otherwise clean Si(001)-2×1 under −3.0% in-plane strain, reaction SiH2Cl* → SiHCl* + H* (decomposition of an adsorbed fragment; the group's H moves to a surface Si atom that is two bonds from its site, and its Si atom bonds to a surface Si atom that is two bonds from its site) at the two atoms of one dimer (Si-SiH2Cl and Si-Cl), surface cell area 2.22 nm²
functional: r2SCAN+rVV10
remark: a state with two lone dangling bonds may have a lower, spin-polarized form
bond distance of the new H-Si bond in the product state: 1.49 Å
bond distance of the new Si-Si bond in the product state: 2.38 Å

otherwise clean Si(001)-2×1, with one Ge atom just under the site, reaction SiH2Cl* → SiHCl* + H* (decomposition of an adsorbed fragment; the group's H moves to a surface Si atom that is three or more bonds from its site, and its Si atom bonds to a surface Si atom that is two bonds from its site) at the two atoms of one dimer (Si-SiH2Cl and Si-Cl), 2.36 nm² cell
functional: r2SCAN+rVV10
remark: a bare dimer is flat rather than buckled in some state
bond distance of the new H-Si bond in the product state: 1.49 Å
bond distance of the new Si-Si bond in the product state: 2.41 Å

dried a-SiO₂ substrate with strained Si exposed at the surface and free OH at 1.4 groups/nm², reaction SiH3Me → SiCH5* + H* (SiH3Me = methylsilane), 1.45 nm² surface unit cell
functional: r2SCAN+rVV10
remark: one patch of a glass that a learned potential made; the slab has a lower form
product-state length of the newly formed H–Si bond: 1.46 Å
product-state length of the newly formed Si–O bond: 1.65 Å

otherwise clean Si(001)-2×1, with one P atom in the nearest like top site that isn't bonded to the site, reaction BH2* → BH* + H* (decomposition of an adsorbed fragment; the group's H moves to a surface Si atom that is three or more bonds from its site, and its B atom bonds to a surface Si atom that is two bonds from its site) at the two atoms of one dimer (Si-BH2 and Si-H), 2.36 nm² cell
functional: r2SCAN+rVV10
remark: a bare dimer is flat rather than buckled in some state; the surface rearranged as it relaxed
bond distance of the new H-Si bond in the product state: 1.49 Å
bond distance of the new B-Si bond in the product state: 2.00 Å

Cl-terminated Si₀.₇₅Ge₀.₂₅(001)-(2×1) at the in-plane lattice parameter of Si (−1.0% strain), reaction SiH4(g) + Cl* → H* + SiH3Cl(g) (exchange with a surface group; the two bonds swap partners) at a surface Si atom, surface cell area 2.36 nm²
functional: r2SCAN+rVV10
remark: one random arrangement of the alloy
bond distance of the new H-Si bond in the product state: 1.49 Å

non-crystalline Si₃N₄ with 4.3 surface NH₂ and 4.3 surface NH per square nanometer, reaction C5H7O2* + H2 → Hacac + H* at a full inhibitor layer of acetylacetone (enol) (bound by Hacac + NH2* → C5H7O2* + NH3; 3.4 per nm²), 1.16 nm² surface unit cell
functional: r2SCAN+rVV10
remark: its edge-sharing tetrahedra may be unusually reactive; one patch of a glass that a learned potential made; the slab has a lower form
product-state length of the newly formed H–Si bond: 1.49 Å